## c-BN, Mn-for-B substitution, charge -1, spin 5/2, about Td symmetry, nucleus: B with 4 N at 1.56 to 1.57 Å, 4.42 Å from the atom with the most spin, mean of 12 alike
hybrid DFT (HSE06) results
remark: in a test radical the isotropic part was over 25% off the all-electron value
A(¹¹B) principal value (smallest in magnitude): -0.21 MHz
middle ¹¹B hyperfine tensor eigenvalue (ordered by magnitude): -0.28 MHz
largest-magnitude principal value of the ¹¹B hyperfine tensor: 0.56 MHz
core-polarization contribution to the ¹¹B isotropic hyperfine coupling constant: -0.01 MHz